Relaxed structures from a DFT study of Zr(MeCp)2(CH3) adsorbed on Al-terminated D023-ZrAl3(110)

They can include metastable forms and reference structures, such as a clean host or a free molecule. Learned potentials proposed many of the starting structures, and made any amorphous part.

A slab (Al110C13H17Zr31), relaxed in rev-vdW-DF2 with the first 80 atoms held:
171
Lattice="16.5987 0 0 -7.5872 14.7631 0 0 0 27.5" pbc="T T F"
Al 8.299 0 6
Al 15.389 0.738 6
Al 5.881 1.476 6
Al 12.971 2.215 6
Al 3.462 2.953 6
Al 10.552 3.691 6
Al 1.044 4.429 6
Al 8.134 5.167 6
Al -1.375 5.905 6
Al 5.715 6.643 6
Al -3.794 7.382 6
Al 3.296 8.12 6
Al 10.386 8.858 6
Al 0.878 9.596 6
Al 7.968 10.334 6
Al -1.541 11.072 6
Al 5.549 11.81 6
Al -3.959 12.549 6
Al 3.131 13.287 6
Al -6.378 14.025 6
Al 3.546 0.37 7.417
Zr 10.692 1.2 7.417
Zr 1.07 1.753 7.417
Al 8.216 2.583 7.417
Al -1.292 3.323 7.417
Zr 5.854 4.153 7.417
Zr 12.831 4.705 7.417
Al 3.379 5.535 7.417
Al 10.47 6.275 7.417
Zr 1.017 7.105 7.417
Zr 7.994 7.658 7.417
Al -1.458 8.488 7.417
Al 5.633 9.228 7.417
Zr -3.82 10.058 7.417
Zr 3.157 10.611 7.417
Al 10.303 11.441 7.417
Al 0.796 12.181 7.417
Zr 7.942 13.011 7.417
Zr -1.68 13.563 7.417
Al 5.466 14.393 7.417
Al 8.299 0 8.834
Al 15.389 0.738 8.834
Al 5.881 1.476 8.834
Al 12.971 2.215 8.834
Al 3.462 2.953 8.834
Al 10.552 3.691 8.834
Al 1.044 4.429 8.834
Al 8.134 5.167 8.834
Al -1.375 5.905 8.834
Al 5.715 6.643 8.834
Al -3.794 7.382 8.834
Al 3.296 8.12 8.834
Al 10.386 8.858 8.834
Al 0.878 9.596 8.834
Al 7.968 10.334 8.834
Al -1.541 11.072 8.834
Al 5.549 11.81 8.834
Al -3.959 12.549 8.834
Al 3.131 13.287 8.834
Al -6.378 14.025 8.834
Zr 3.488 0.276 10.25
Al 10.634 1.106 10.25
Al 1.127 1.846 10.25
Zr 8.273 2.676 10.25
Zr -1.349 3.229 10.25
Al 5.797 4.059 10.25
Al 12.889 4.799 10.25
Zr 3.436 5.629 10.25
Zr 10.413 6.182 10.25
Al 0.96 7.012 10.25
Al 8.051 7.752 10.25
Zr -1.401 8.582 10.25
Zr 5.576 9.134 10.25
Al -3.877 9.964 10.25
Al 3.214 10.704 10.25
Zr 10.36 11.534 10.25
Zr 0.738 12.087 10.25
Al 7.885 12.917 10.25
Al -1.623 13.657 10.25
Zr 5.523 14.487 10.25
Al 5.887 1.473 11.549
Al 3.46 2.953 11.579
Al 1.042 4.429 11.583
Al -1.373 5.903 11.586
Al -3.788 7.377 11.583
Al 10.389 8.855 11.583
Al 7.968 10.333 11.581
Al 5.546 11.814 11.586
Al 3.125 13.287 11.584
Al 0.725 14.761 11.598
Al 15.376 0.746 11.713
Al 12.969 2.208 11.691
Al 10.529 3.7 11.731
Al 8.133 5.168 11.697
Al 5.692 6.661 11.72
Al 3.309 8.112 11.721
Al 0.862 9.607 11.725
Al -1.523 11.062 11.725
Al -3.972 12.556 11.722
Al -6.358 14.012 11.72
Zr 1.082 1.761 13.046
Zr 5.834 4.142 13.036
Zr 8 7.672 13.048
Zr 7.943 12.992 13.047
Zr 10.69 1.215 13.108
Zr 12.836 4.699 13.057
Zr 1.009 7.096 13.054
Zr -3.823 10.041 13.055
Zr 3.165 10.626 13.059
Zr -1.664 13.579 13.053
Al 5.516 14.458 13.305
Al 3.489 0.279 13.406
Al 8.269 2.691 13.405
Al -1.319 3.257 13.374
Al 3.42 5.614 13.397
Al -1.41 8.566 13.411
Al 5.584 9.149 13.41
Al 10.356 11.512 13.408
Al 0.762 12.124 13.399
Al 10.409 6.147 13.456
Al 5.855 1.475 14.161
Al 3.456 2.955 14.228
Al 1.044 4.428 14.235
Al -1.386 5.902 14.234
Al 12.795 7.367 14.232
Al 10.388 8.851 14.23
Al 7.971 10.331 14.232
Al 5.559 11.814 14.235
Al 3.146 13.293 14.235
Al 8.33 0.028 14.261
Al 15.388 0.737 14.518
Al 13.018 2.192 14.454
Al 8.091 5.186 14.498
Al 5.693 6.648 14.556
Al 3.302 8.113 14.557
Al 0.866 9.61 14.562
Al -1.519 11.072 14.561
Al -3.958 12.549 14.558
Al -6.369 14.012 14.557
Al 10.598 3.622 14.826
H 7.296 2.685 16.105
H 5.18 14.44 16.063
H 7.292 0.002 16.622
C 10.97 3.948 16.863
H 12.055 4.122 16.895
H 10.463 4.923 16.944
C 12.358 0.07 16.99
Zr 10.192 1.476 17.04
C 7.729 2.187 16.972
C 7.769 0.778 17.217
H 13.409 2.032 17.192
H 8.25 4.908 17.429
C 12.69 1.311 17.582
H 3.398 13.198 17.662
H 10.716 3.472 17.846
C 3.838 14.179 17.835
C 8.244 2.858 18.111
C 8.18 4.329 18.363
C 8.378 0.583 18.48
C 11.995 1.43 18.825
H 7.208 4.577 18.819
C 11.231 0.242 18.975
C 8.69 1.865 19.021
H 8.968 4.672 19.049
H 0.941 14.385 18.963
H 12.419 3.47 19.41
H 10.625 -0.001 19.843
C 12.219 2.488 19.862
H 9.131 2.06 19.997
H 13.096 2.23 20.478
H 11.361 2.59 20.541

A slab (Al110C13H17Zr31), relaxed in rev-vdW-DF2 with the first 80 atoms held:
171
Lattice="16.5987 0 0 -7.5872 14.7631 0 0 0 27.5" pbc="T T F"
Al 8.299 0 6
Al 15.389 0.738 6
Al 5.881 1.476 6
Al 12.971 2.215 6
Al 3.462 2.953 6
Al 10.552 3.691 6
Al 1.044 4.429 6
Al 8.134 5.167 6
Al -1.375 5.905 6
Al 5.715 6.643 6
Al -3.794 7.382 6
Al 3.296 8.12 6
Al 10.386 8.858 6
Al 0.878 9.596 6
Al 7.968 10.334 6
Al -1.541 11.072 6
Al 5.549 11.81 6
Al -3.959 12.549 6
Al 3.131 13.287 6
Al -6.378 14.025 6
Al 3.546 0.37 7.417
Zr 10.692 1.2 7.417
Zr 1.07 1.753 7.417
Al 8.216 2.583 7.417
Al -1.292 3.323 7.417
Zr 5.854 4.153 7.417
Zr 12.831 4.705 7.417
Al 3.379 5.535 7.417
Al 10.47 6.275 7.417
Zr 1.017 7.105 7.417
Zr 7.994 7.658 7.417
Al -1.458 8.488 7.417
Al 5.633 9.228 7.417
Zr -3.82 10.058 7.417
Zr 3.157 10.611 7.417
Al 10.303 11.441 7.417
Al 0.796 12.181 7.417
Zr 7.942 13.011 7.417
Zr -1.68 13.563 7.417
Al 5.466 14.393 7.417
Al 8.299 0 8.834
Al 15.389 0.738 8.834
Al 5.881 1.476 8.834
Al 12.971 2.215 8.834
Al 3.462 2.953 8.834
Al 10.552 3.691 8.834
Al 1.044 4.429 8.834
Al 8.134 5.167 8.834
Al -1.375 5.905 8.834
Al 5.715 6.643 8.834
Al -3.794 7.382 8.834
Al 3.296 8.12 8.834
Al 10.386 8.858 8.834
Al 0.878 9.596 8.834
Al 7.968 10.334 8.834
Al -1.541 11.072 8.834
Al 5.549 11.81 8.834
Al -3.959 12.549 8.834
Al 3.131 13.287 8.834
Al -6.378 14.025 8.834
Zr 3.488 0.276 10.25
Al 10.634 1.106 10.25
Al 1.127 1.846 10.25
Zr 8.273 2.676 10.25
Zr -1.349 3.229 10.25
Al 5.797 4.059 10.25
Al 12.889 4.799 10.25
Zr 3.436 5.629 10.25
Zr 10.413 6.182 10.25
Al 0.96 7.012 10.25
Al 8.051 7.752 10.25
Zr -1.401 8.582 10.25
Zr 5.576 9.134 10.25
Al -3.877 9.964 10.25
Al 3.214 10.704 10.25
Zr 10.36 11.534 10.25
Zr 0.738 12.087 10.25
Al 7.885 12.917 10.25
Al -1.623 13.657 10.25
Zr 5.523 14.487 10.25
Al 8.302 -0.001 11.581
Al 5.883 1.475 11.565
Al 3.46 2.95 11.579
Al 1.044 4.428 11.585
Al -1.374 5.905 11.583
Al -3.794 7.381 11.583
Al 10.387 8.86 11.569
Al 7.968 10.337 11.572
Al 5.55 11.811 11.585
Al 3.132 13.286 11.583
Al 15.382 0.742 11.706
Al 12.988 2.204 11.722
Al 10.536 3.701 11.721
Al 8.15 5.158 11.72
Al 5.698 6.654 11.72
Al 3.313 8.11 11.723
Al 0.863 9.605 11.723
Al -1.53 11.063 11.715
Al -6.359 14.014 11.717
Al -3.982 12.563 11.752
Zr 10.681 1.19 13.05
Zr 5.845 4.14 13.049
Zr 12.835 4.719 13.05
Zr 8.001 7.673 13.049
Zr -3.821 10.046 13.046
Zr -1.666 13.568 13.035
Zr 1.072 1.743 13.058
Zr 1.012 7.09 13.053
Zr 3.168 10.621 13.053
Zr 7.953 13.014 13.065
Al 3.471 0.23 13.442
Al 8.264 2.664 13.41
Al -1.339 3.254 13.389
Al 3.425 5.61 13.406
Al 10.42 6.196 13.406
Al -1.408 8.561 13.395
Al 5.583 9.148 13.408
Al 10.388 11.571 13.428
Al 0.755 12.104 13.392
Al 5.503 14.463 13.384
Al 5.877 1.477 14.193
Al 3.459 2.944 14.217
Al 1.044 4.413 14.231
Al -1.375 5.903 14.233
Al -3.792 7.39 14.228
Al 10.393 8.858 14.199
Al 7.966 10.338 14.203
Al 5.562 11.816 14.232
Al 3.131 13.288 14.234
Al 0.702 14.761 14.224
Al 15.338 0.764 14.496
Al 12.97 2.214 14.544
Al -1.51 11.059 14.537
Al 10.54 3.699 14.555
Al 8.141 5.163 14.554
Al 5.704 6.649 14.555
Al 3.308 8.111 14.558
Al 0.873 9.6 14.555
Al -3.923 12.51 14.757
Al -6.378 14.048 14.826
H 9.971 10.781 16.185
H -2.123 14.299 16.258
H 3.521 1.33 16.828
H 0.917 0.883 16.86
H -4.11 10.098 16.866
H 8.767 14.29 16.908
C -6.764 14.552 16.935
C 10.449 10.983 17.143
C -2.698 14.351 17.179
H 7.952 12.201 17.337
C 3.89 0.552 17.496
C -4.812 10.641 17.495
Zr -4.86 13.134 17.472
H -1.459 11.773 17.564
H -6.5 14.339 18.023
C 9.82 11.612 18.246
C 8.374 11.989 18.331
C -2.498 13.519 18.318
C -1.456 12.448 18.436
H -0.453 12.9 18.485
C 3.468 0.32 18.835
C -4.602 11.094 18.823
H 7.797 11.152 18.756
H 8.208 12.863 18.978
C -5.802 11.722 19.278
H -1.591 11.844 19.343
C -3.384 13.976 19.333
H 2.724 0.891 19.384
H -3.691 10.97 19.401
H -5.969 12.143 20.267
H -3.477 13.546 20.329

A slab (Al110C13H17Zr31), relaxed in rev-vdW-DF2 with the first 80 atoms held:
171
Lattice="16.5987 0 0 -7.5872 14.7631 0 0 0 27.5" pbc="T T F"
Al 8.299 0 6
Al 15.389 0.738 6
Al 5.881 1.476 6
Al 12.971 2.215 6
Al 3.462 2.953 6
Al 10.552 3.691 6
Al 1.044 4.429 6
Al 8.134 5.167 6
Al -1.375 5.905 6
Al 5.715 6.643 6
Al -3.794 7.382 6
Al 3.296 8.12 6
Al 10.386 8.858 6
Al 0.878 9.596 6
Al 7.968 10.334 6
Al -1.541 11.072 6
Al 5.549 11.81 6
Al -3.959 12.549 6
Al 3.131 13.287 6
Al -6.378 14.025 6
Al 3.546 0.37 7.417
Zr 10.692 1.2 7.417
Zr 1.07 1.753 7.417
Al 8.216 2.583 7.417
Al -1.292 3.323 7.417
Zr 5.854 4.153 7.417
Zr 12.831 4.705 7.417
Al 3.379 5.535 7.417
Al 10.47 6.275 7.417
Zr 1.017 7.105 7.417
Zr 7.994 7.658 7.417
Al -1.458 8.488 7.417
Al 5.633 9.228 7.417
Zr -3.82 10.058 7.417
Zr 3.157 10.611 7.417
Al 10.303 11.441 7.417
Al 0.796 12.181 7.417
Zr 7.942 13.011 7.417
Zr -1.68 13.563 7.417
Al 5.466 14.393 7.417
Al 8.299 0 8.834
Al 15.389 0.738 8.834
Al 5.881 1.476 8.834
Al 12.971 2.215 8.834
Al 3.462 2.953 8.834
Al 10.552 3.691 8.834
Al 1.044 4.429 8.834
Al 8.134 5.167 8.834
Al -1.375 5.905 8.834
Al 5.715 6.643 8.834
Al -3.794 7.382 8.834
Al 3.296 8.12 8.834
Al 10.386 8.858 8.834
Al 0.878 9.596 8.834
Al 7.968 10.334 8.834
Al -1.541 11.072 8.834
Al 5.549 11.81 8.834
Al -3.959 12.549 8.834
Al 3.131 13.287 8.834
Al -6.378 14.025 8.834
Zr 3.488 0.276 10.25
Al 10.634 1.106 10.25
Al 1.127 1.846 10.25
Zr 8.273 2.676 10.25
Zr -1.349 3.229 10.25
Al 5.797 4.059 10.25
Al 12.889 4.799 10.25
Zr 3.436 5.629 10.25
Zr 10.413 6.182 10.25
Al 0.96 7.012 10.25
Al 8.051 7.752 10.25
Zr -1.401 8.582 10.25
Zr 5.576 9.134 10.25
Al -3.877 9.964 10.25
Al 3.214 10.704 10.25
Zr 10.36 11.534 10.25
Zr 0.738 12.087 10.25
Al 7.885 12.917 10.25
Al -1.623 13.657 10.25
Zr 5.523 14.487 10.25
Al 5.88 1.473 11.562
Al 3.456 2.955 11.574
Al 1.04 4.431 11.581
Al -1.378 5.907 11.585
Al -3.792 7.377 11.585
Al 10.393 8.859 11.578
Al 7.967 10.332 11.578
Al 5.545 11.811 11.564
Al 0.724 14.756 11.556
Al 15.382 0.739 11.693
Al 12.965 2.21 11.687
Al 10.524 3.7 11.732
Al 8.127 5.172 11.685
Al 5.689 6.662 11.718
Al 3.307 8.116 11.722
Al 0.867 9.612 11.728
Al -1.517 11.065 11.723
Al -3.97 12.556 11.718
Al 3.133 13.292 11.702
Al -6.353 14.012 11.717
Zr 1.081 1.765 13.04
Zr 5.823 4.148 13.035
Zr 8.003 7.678 13.045
Zr 7.949 12.983 13.035
Zr -1.667 13.585 13.037
Zr 10.685 1.189 13.065
Zr 12.822 4.69 13.077
Zr 1.005 7.099 13.053
Zr -3.817 10.044 13.052
Zr 3.172 10.624 13.066
Al 5.5 14.421 13.297
Al 3.497 0.294 13.399
Al 8.281 2.716 13.397
Al -1.338 3.239 13.411
Al 3.413 5.619 13.4
Al -1.406 8.573 13.425
Al 5.587 9.144 13.4
Al 10.361 11.509 13.407
Al 0.797 12.168 13.387
Al 10.392 6.12 13.493
Al 8.337 0.073 14.2
Al 5.87 1.492 14.184
Al 3.453 2.958 14.223
Al 1.036 4.429 14.23
Al -1.389 5.899 14.232
Al 12.793 7.365 14.231
Al 10.397 8.84 14.222
Al 7.979 10.328 14.23
Al 5.571 11.783 14.203
Al 15.402 0.719 14.464
Al 12.963 2.162 14.452
Al 8.04 5.209 14.477
Al 3.187 13.301 14.517
Al -6.362 14.013 14.549
Al 5.682 6.661 14.552
Al 3.299 8.123 14.557
Al 0.873 9.632 14.562
Al -1.505 11.091 14.551
Al -3.955 12.559 14.551
Al 10.566 3.577 14.821
H -0.286 14.214 15.946
H 5.872 13.951 16.096
H 13.538 1.822 16.743
C 0.469 14.395 16.72
C 10.138 3.527 16.801
Zr 10.545 0.361 16.88
H 9.067 3.7 16.995
H 1.296 12.326 16.99
C 5.4 14.417 16.959
C 12.976 1.042 17.26
H 7.605 1.731 17.336
H 10.705 4.311 17.331
C 1.215 13.35 17.348
H 10.391 2.599 17.385
C 8.087 0.778 17.554
C 4.73 13.749 18.009
H 4.557 12.675 18.069
C 12.319 1.245 18.514
H 12.477 3.389 18.632
C 1.66 13.864 18.59
C 8.826 0.468 18.722
C 4.347 14.724 18.971
C 12.333 2.524 19.294
H 2.18 13.288 19.349
H 8.962 2.399 19.674
C 8.919 1.333 19.94
H 11.412 2.684 19.87
H 3.875 14.523 19.929
H 13.173 2.513 20.008
H 9.795 1.095 20.558
H 8.027 1.187 20.572

A slab (Al110C13H17Zr31), relaxed in rev-vdW-DF2 with the first 80 atoms held:
171
Lattice="16.5987 0 0 -7.5872 14.7631 0 0 0 27.5" pbc="T T F"
Al 8.299 0 6
Al 15.389 0.738 6
Al 5.881 1.476 6
Al 12.971 2.215 6
Al 3.462 2.953 6
Al 10.552 3.691 6
Al 1.044 4.429 6
Al 8.134 5.167 6
Al -1.375 5.905 6
Al 5.715 6.643 6
Al -3.794 7.382 6
Al 3.296 8.12 6
Al 10.386 8.858 6
Al 0.878 9.596 6
Al 7.968 10.334 6
Al -1.541 11.072 6
Al 5.549 11.81 6
Al -3.959 12.549 6
Al 3.131 13.287 6
Al -6.378 14.025 6
Al 3.546 0.37 7.417
Zr 10.692 1.2 7.417
Zr 1.07 1.753 7.417
Al 8.216 2.583 7.417
Al -1.292 3.323 7.417
Zr 5.854 4.153 7.417
Zr 12.831 4.705 7.417
Al 3.379 5.535 7.417
Al 10.47 6.275 7.417
Zr 1.017 7.105 7.417
Zr 7.994 7.658 7.417
Al -1.458 8.488 7.417
Al 5.633 9.228 7.417
Zr -3.82 10.058 7.417
Zr 3.157 10.611 7.417
Al 10.303 11.441 7.417
Al 0.796 12.181 7.417
Zr 7.942 13.011 7.417
Zr -1.68 13.563 7.417
Al 5.466 14.393 7.417
Al 8.299 0 8.834
Al 15.389 0.738 8.834
Al 5.881 1.476 8.834
Al 12.971 2.215 8.834
Al 3.462 2.953 8.834
Al 10.552 3.691 8.834
Al 1.044 4.429 8.834
Al 8.134 5.167 8.834
Al -1.375 5.905 8.834
Al 5.715 6.643 8.834
Al -3.794 7.382 8.834
Al 3.296 8.12 8.834
Al 10.386 8.858 8.834
Al 0.878 9.596 8.834
Al 7.968 10.334 8.834
Al -1.541 11.072 8.834
Al 5.549 11.81 8.834
Al -3.959 12.549 8.834
Al 3.131 13.287 8.834
Al -6.378 14.025 8.834
Zr 3.488 0.276 10.25
Al 10.634 1.106 10.25
Al 1.127 1.846 10.25
Zr 8.273 2.676 10.25
Zr -1.349 3.229 10.25
Al 5.797 4.059 10.25
Al 12.889 4.799 10.25
Zr 3.436 5.629 10.25
Zr 10.413 6.182 10.25
Al 0.96 7.012 10.25
Al 8.051 7.752 10.25
Zr -1.401 8.582 10.25
Zr 5.576 9.134 10.25
Al -3.877 9.964 10.25
Al 3.214 10.704 10.25
Zr 10.36 11.534 10.25
Zr 0.738 12.087 10.25
Al 7.885 12.917 10.25
Al -1.623 13.657 10.25
Zr 5.523 14.487 10.25
Al 8.301 0.003 11.576
Al 5.88 1.478 11.568
Al 3.46 2.953 11.581
Al 1.042 4.429 11.583
Al -1.375 5.905 11.585
Al 12.804 7.379 11.573
Al 10.386 8.856 11.568
Al 7.968 10.336 11.583
Al 5.549 11.811 11.583
Al 3.13 13.287 11.585
Al 15.372 0.749 11.722
Al 12.978 2.211 11.706
Al 10.533 3.702 11.716
Al 5.703 6.652 11.717
Al 3.312 8.111 11.723
Al 0.861 9.606 11.723
Al -1.524 11.063 11.721
Al -3.975 12.559 11.721
Al -6.361 14.015 11.721
Al 8.156 5.153 11.752
Zr 1.08 1.763 13.05
Zr 5.842 4.149 13.04
Zr 7.994 7.669 13.046
Zr -3.828 10.044 13.049
Zr 7.938 12.997 13.05
Zr -1.67 13.577 13.05
Zr 10.689 1.21 13.059
Zr 12.821 4.702 13.064
Zr 1.006 7.095 13.053
Zr 3.162 10.626 13.053
Al 3.498 0.29 13.409
Al 8.291 2.722 13.437
Al -1.329 3.253 13.384
Al 3.42 5.614 13.394
Al 10.386 6.148 13.423
Al -1.41 8.568 13.407
Al 5.582 9.155 13.396
Al 10.353 11.522 13.406
Al 0.748 12.104 13.405
Al 5.513 14.462 13.388
Al 8.305 0.004 14.209
Al 5.883 1.483 14.199
Al 3.47 2.957 14.225
Al 1.043 4.429 14.234
Al -1.388 5.9 14.231
Al 12.805 7.378 14.205
Al 10.379 8.861 14.197
Al 7.966 10.326 14.228
Al 5.549 11.813 14.233
Al 3.131 13.303 14.232
Al 15.39 0.739 14.544
Al 13.022 2.188 14.496
Al 5.684 6.66 14.543
Al 3.3 8.118 14.554
Al 0.865 9.605 14.558
Al -1.53 11.067 14.556
Al -3.966 12.554 14.554
Al -6.365 14.018 14.555
Al 10.554 3.674 14.819
Al 8.101 5.205 14.756
H 10.732 6.977 16.178
H 7.868 1.797 16.456
H 6.096 3.839 16.475
H 10.918 2.11 16.846
C 10.969 3.204 16.934
H 12.025 3.507 16.901
H 8.218 7.602 16.923
C 10.281 6.757 17.144
C 7.683 2.475 17.289
C 6.773 3.574 17.283
H 12.812 5.597 17.276
Zr 9.045 4.578 17.471
C 8.946 7.069 17.531
H 10.703 3.393 18.026
H 9.704 0.791 18.207
C 10.947 6.129 18.226
C 12.402 5.789 18.279
C 8.292 2.385 18.568
C 6.856 4.194 18.557
H 12.965 6.638 18.701
H 12.604 4.914 18.915
H 6.272 5.051 18.882
C 8.776 6.601 18.86
C 9.189 1.285 19.043
C 7.807 3.476 19.34
C 9.995 5.989 19.278
H 7.88 6.707 19.465
H 8.591 0.514 19.554
H 9.946 1.642 19.756
H 10.196 5.568 20.262
H 8.08 3.69 20.372
